| Compound | Case | Method | Remark | Mean QTAIM (Bader) atomic charge of added Cl bonded to 1 Al [e] | d(Cl-Al), mean for added Cl bonded to 1 Al [Å] |
|---|---|---|---|---|---|
| initially bare AlN(10-10), after adsorbing 9.7 HCl per nm² | 0.93 nm² cell | r²SCAN+rVV10 | a rebuilt layer, which a real surface needn't reach | -0.82 | 2.144 |